Compound & Symmetry & Case & Functional & Remark & Calculated band gap [eV] & measured \\
\hline
AcAt3 & - & (0001) film, about 12 Å thick, with Br for the outermost At & HSE06 & - & 3.00 & - \\
(10$\bar{1}$0) Ti$_{2}$AlN surface & P6$_{3}$/mmc, no. 194 & 7.7 Å film & LDA & - & 0.00 & bulk Ti2AlN (MAX phase, P63/mmc): band gap = 0 eV (a metal, no gap) \\
NaCl-type thorium nitride & - & - & HISS & - & 0.00 & - \\
AgCu & P4/nmm, no. 129 & - & HISS & - & 0.00 & - \\
Zr6GeSb2 & P-62m & (10-10) surface, 13.0 Å film & BEEF-vdW & - & 0.00 & - \\
(1 0 0) Zr$_{4}$Zn$_{2}$S surface & C2/m, no. 12 & 13.3 Å film & HSE06 & - & 0.00 & - \\
(1 0 0) Zr$_{2}$CoGa surface & P2$_{1}$/m, no. 11 & 10.2 Å film & HSE06 & - & 0.00 & - \\
AgBGeO$_{4}$ & I$\bar{4}$, no. 82 & - & HSE06 & - & 3.69 & - \\
(11$\bar{2}$0) Na$_{2}$LiCoH$_{6}$ surface & P$\bar{3}$m1, no. 164 & 10.0 Å film & HSE06 & - & 3.79 & - \\
W2RuNi & - & (100) film, about 8 Å thick ({110} on the underlying tetragonal axes), with Co for the outermost Ni & HISS & - & 0.00 & - \\
TaNi7As2 & I4/mmm & (100) surface, 7.3 Å film & r2SCAN & - & 0.00 & - \\
(1 0 0) Ta$_{4}$CoSi surface & I422, no. 97 & 9.2 Å film & HSE06 & - & 0.00 & - \\
V4W5 & I4/mmm & (110) surface, 13.0 Å film & vdW-DF & - & 0.00 & - \\
Ag$_{3}$AuS$_{2}$ & Ibam, no. 72 & - & MS1 & - & 1.11 & - \\
(1 1 0) Ti$_{2}$TaFe surface & P4/mmm, no. 123 & 8.4 Å film & BEEF-vdW & - & 0.00 & - \\
Ti$_{5}$In$_{2}$Bi & Fmmm, no. 69 & - & HSE12 & - & 0.00 & - \\
(0 1 0) Mg$_{2}$CdO$_{3}$ surface & Cc, no. 9 & 5.0 Å film & r2SCAN & - & 2.28 & - \\
RuIr2NiAl4 & P4mm & (110) surface, 4.2 Å film & BLYP & - & 0.00 & - \\
(0 1 0) ordered Mg$_{0.4}$Cd$_{0.6}$S surface & Imm2, no. 44 & 10.2 Å film & HISS+SOC & - & 3.39 & - \\
(11$\bar{2}$0) La$_{2}$PdAgGe$_{2}$ surface & P$\bar{6}$m2, no. 187 & 6.6 Å film & WC & - & 0.00 & - \\
Pb$_{5}$HgTe$_{6}$ & C2/m, no. 12 & - & HSE06 & doubtful: so small a gap may close between the k-points & 0.08 & - \\
Nb4MoGe3 & I4/mcm & (101) surface, 11.3 Å film & HISS & - & 0.00 & - \\
LaPt & - & (110) film, about 13 Å thick, with Sm for the outermost La & r2SCAN & - & 0.00 & - \\
Mo$_{5}$Ag & C2/m, no. 12 & - & HSE06 & - & 0.00 & - \\